First-principles data

PBEsol predicts that RuMn7 (Im-3m) has a density ρ of 8.857 g/cm3, an average nearest-neighbor distance ⟨dNN⟩ of 2.454 angstrom, a lattice parameter a of 5.668 angstrom and a mean Mn-site bond distance (CN = 8) of 2.454 angstrom.
PBEsol gives WZnSe4 (Pnc2) a density ρ of 7.479 g/cm3 and an average nearest-neighbor distance ⟨dNN⟩ of 2.487 angstrom.
PBEsol predicts that La3Mg4Tb (P4/mmm) has a density ρ of 4.808 g/cm3, an average nearest-neighbor distance ⟨dNN⟩ of 3.339 angstrom, a lattice parameter a of 3.868 angstrom and a mean Tb-site bond distance (CN = 8) of 3.272 angstrom.
PBEsol gives Mg2Hf2C (R-3m) a density ρ of 7.141 g/cm3, an average nearest-neighbor distance ⟨dNN⟩ of 2.546 angstrom, a lattice parameter a of 3.252 angstrom, a lattice constant c of 31.80 angstrom and a mean Mg-site bond distance (CN = 10) of 3.208 angstrom.
HSE06 predicts that WSnAg2O6 (R3) has a density ρ of 7.327 g/cm3, an average nearest-neighbor distance ⟨dNN⟩ of 2.032 angstrom, a lattice parameter a of 5.397 angstrom, a lattice constant c of 16.56 angstrom and a mean Sn-site bond distance (CN = 6) of 2.069 angstrom.
r2SCAN gives Rh8HfCa3 (P3m1) a density ρ of 9.063 g/cm3, an average nearest-neighbor distance ⟨dNN⟩ of 2.744 angstrom, a lattice parameter a of 5.245 angstrom, a lattice constant c of 8.630 angstrom and a mean Ca-site bond distance (CN = 16) of 3.122 angstrom.
HSE06 gives NbAlMg2O6 (Fm-3m) a density ρ of 4.101 g/cm3, an average nearest-neighbor distance ⟨dNN⟩ of 2.012 angstrom, a lattice parameter a of 7.538 angstrom and a mean Mg-site bond distance (CN = 12) of 2.666 angstrom.
PBEsol gives Sn2Cu2Ce (I4/mmm) a density ρ of 8.185 g/cm3, an average nearest-neighbor distance ⟨dNN⟩ of 2.712 angstrom, a lattice parameter a of 4.361 angstrom, a lattice constant c of 10.77 angstrom and a mean Sn-site bond distance (CN = 5) of 2.588 angstrom.
PBEsol gives Heusler Co2FeGe (Fm-3m) (biaxially strained by +2% in the (001) plane) a density ρ of 8.969 g/cm3, an average nearest-neighbor distance ⟨dNN⟩ of 2.457 angstrom, a distance from cobalt to the closest atom in its first coordination shell of 2.457 angstrom, a largest Co–ligand distance in the first coordination shell of 2.457 angstrom and an out-of-plane strain ε⊥ for the (001) orientation of -2.700 %.
r2SCAN gives Ga4Ni (P3_121) a density ρ of 7.027 g/cm3, an average nearest-neighbor distance ⟨dNN⟩ of 2.426 angstrom, a lattice parameter a of 6.028 angstrom, a lattice constant c of 7.607 angstrom and a mean first-shell distance ⟨R⟩ for the Ga site of 2.619 angstrom.
r2SCAN predicts that GaNiW6 (Pm-3) (biaxially strained by +3.6% in the (110) plane) has a density ρ of 16.32 g/cm3, an average nearest-neighbor distance ⟨dNN⟩ of 2.554 angstrom, a distance from tungsten to the closest atom in its first coordination shell of 2.471 angstrom, a largest W–ligand distance in the first coordination shell of 3.146 angstrom and an out-of-plane strain ε⊥ for the (110) orientation of -2.897 %.
PBEsol gives CdHg3STe3 (Pmm2) a density ρ of 7.338 g/cm3, an average nearest-neighbor distance ⟨dNN⟩ of 2.689 angstrom, a lattice parameter a of 4.489 angstrom, a b-axis lattice constant of 8.986 angstrom, a lattice constant c of 6.333 angstrom and a mean Cd-site bond distance (CN = 4) of 2.703 angstrom.
PBEsol predicts that Cu3V (Pm-3m) has a density ρ of 8.062 g/cm3, an average nearest-neighbor distance ⟨dNN⟩ of 2.601 angstrom, a lattice parameter a of 3.678 angstrom and a mean Cu-site bond distance (CN = 12) of 2.601 angstrom.
r2SCAN gives Au2La3 (R-3c) a density ρ of 8.982 g/cm3, an average nearest-neighbor distance ⟨dNN⟩ of 2.972 angstrom, a lattice parameter a of 8.391 angstrom, a lattice constant c of 14.75 angstrom and a minimum distance from Au to any other atom of 2.884 angstrom.
r2SCAN predicts that Mo5Pd (Cmmm) has a density ρ of 10.42 g/cm3, an average nearest-neighbor distance ⟨dNN⟩ of 2.697 angstrom, a lattice parameter a of 4.397 angstrom, a b-axis lattice constant of 13.14 angstrom, a lattice constant c of 3.234 angstrom and a mean first-shell distance ⟨R⟩ for the Mo site of 2.882 angstrom.
r2SCAN predicts that NbV8Mo (C2/m) has a density ρ of 7.093 g/cm3, an average nearest-neighbor distance ⟨dNN⟩ of 2.533 angstrom, a lattice parameter a of 12.49 angstrom, a b-axis lattice constant of 4.252 angstrom, a lattice constant c of 5.317 angstrom and a lattice parameter β (conventional cell) of 98.52 deg.